First-principles data

orthorhombic CN4Si2 in Aea2, [001], [100] shear strain component = +1.5% | r2SCAN | ΔE vs. the undeformed cell: 0.823 meV/atom | shearing stress (τ): 1.332 GPa
Cd2ZnSSe2 in Imm2 | HLE16 | average high-frequency dielectric constant: 4.892 | static refractive index n(0) averaged over directions: 2.212
orthorhombic In2NbRh4Ta3 in Amm2 | PET-OMAD-S (machine-learned potential) | V/N: 16.6 Å³ per atom
TiNb2Ga in P42/mmc | BEEF-vdW | DOS within ~0.2 eV of EF: 1.426 states/eV per atom
Ag2SnGeBr6 in R3, -3% uniaxial strain along [0001] | r²SCAN+SOC | computed lowest direct band-gap energy E_dir: 2.855 eV
trigonal Ga2Ir2MgY in P-3m1, under biaxial strain of -1% in the (0001) plane | r²SCAN+D3(BJ)-ATM+SOC | DOS within ~0.2 eV of EF: 0.245 states/eV per atom | ΔE vs. the undeformed cell: 3.584 meV/atom | mean biaxial stress (tension positive): -3.360 GPa
orthorhombic ordered ScGa0.5Al0.5 in Pmma | SevenNet-0 (machine-learned potential) (remark: doubtful: it relaxed to a cell whose proportions differ from the given one's by over 8%; without LO-TO splitting) | maximum zone-center phonon frequency (no LO-TO splitting): 226 cm^-1
Ag2SnF6 in P-31m, on the lattice of Na2SnF6 | r2SCAN | lowest zone-centre optic mode frequency (negative when imaginary): -76.39 cm^-1 | average high-frequency dielectric constant: 2.832 | static refractive index n(0) averaged over directions: 1.683
orthorhombic AlAsGa3P3 in Amm2 | PBEsol | formation enthalpy: -0.41 eV/atom
monoclinic HgMgSe3TeZn2 in Cm | r2SCAN | density ρ: 5.610 g/cm3 | mean nearest-neighbor separation: 2.532 Å | unit-cell edge length a: 8.363 Å | b-axis length: 8.426 Å | lattice parameter c: 7.351 Å | conventional unit-cell parameter β: 124.6 °
sulvanite-type Cu3Te4V | r2SCAN | bulk modulus K: 33 GPa
monoclinic CoNi2Pt6Zn3 in C2/m | PBEsol | DOS within ~0.4 eV of EF: 0.834 states/eV per atom | DOS spin polarization near EF: -33.26 % | GH: 85.77 GPa | isotropic Young's modulus in the Voigt–Reuss–Hill (VRH) scheme: 228.0 GPa | maximum atom-resolved spin moment: 1.891 μB | isotropic Poisson ratio (VRH): 0.329
trigonal CuSScSe in P3m1 | PET-OMat-S+D3(BJ) (machine-learned potential) | GH: 25.76 GPa | isotropic Young's modulus in the Voigt–Reuss–Hill (VRH) scheme: 70.39 GPa | second-order elastic constant C11: 137.9 GPa | second-order elastic constant C12: 66.27 GPa | second-order elastic constant C13: 62.28 GPa | second-order elastic constant C33: 134.0 GPa
tetragonal O4PbZr in I41/a | mBJ | computed band-gap energy: 2.70 eV
Rh2CuIn3 in Cmmm | HISS | computed band-gap energy: 0.00 eV
monoclinic Ca3F3P in P21/m | SevenNet-0 (machine-learned potential) | V/N: 21.3 Å³ per atom
orthorhombic Ba2BiCaNa3P2 in Amm2 | PBEsol | transverse elastic wave velocity in the polycrystal: 2.360 km/s | Debye temperature from elastic constants: 255.7 K
rhombohedral CrF6Pb in R-3m | PBEsol | bulk modulus K: 67 GPa
rhombohedral KScSe2 in R-3m | SevenNet-0+D3(BJ) (machine-learned potential) | V/N: 25.5 Å³ per atom
NaLi2Au3C6 in R32 | DD-RSH-CAM | computed band-gap energy: 3.25 eV
monoclinic K3La3S3Se2Te in Cm | r2SCAN | V/N: 31.8 Å³ per atom
D019 Al3Ti | PET-OMAD-S (machine-learned potential) | formation enthalpy: -0.35 eV/atom [measured: Al3Ti (I4/mmm): formation enthalpy -149.6 kJ/mol, or -0.38763 eV/atom (from fcc Al and alpha-Ti)]
Rh2ZnSi in P4/mmm | WC | computed band-gap energy: 0.00 eV
Ca2CdO3 in Immm | optB88-vdW | hole effective mass (harmonic mean over directions): 1.151 mₑ
trigonal Al2Au2SeTe3 in P3m1 | r²SCAN+rVV10 (remark: doubtful: it relaxed to a cell whose proportions differ from the given one's by over 8%) | lowest zone-centre optic mode frequency (negative when imaginary): 14.38 cm^-1
NaLiAgBi in F-43m | PBEsol | density ρ: 6.878 g/cm3 | mean nearest-neighbor separation: 3.007 Å | unit-cell edge length a: 6.944 Å | mean distance between the bismuth site and the 8 closest atoms: 3.007 Å
cubic Cu3V in Pm-3m | HSE06 | V/N: 13.3 Å³ per atom
cubic F6HfSr in Fm-3m | SevenNet-l3i5 (machine-learned potential) | lowest zone-centre optic mode frequency (negative when imaginary): -46.45 cm^-1
rhombohedral As2Ga4InSb3 in R3m | r²SCAN+SOC | computed band-gap energy: 0.00 eV
tetragonal CuRhTi4 in P4/mmm | LDA (remark: doubtful: it includes the strain energy of another functional's geometry) | formation enthalpy: -0.35 eV/atom
rhombohedral C3H12GaN in R3m | rVV10 | computed lowest direct band-gap energy E_dir: 5.497 eV
rhombohedral ordered BaS0.5Se0.5 in R-3m, -2.4% [0001] uniaxial strain, lateral dimensions fixed | N12-SX | computed band-gap energy: 3.02 eV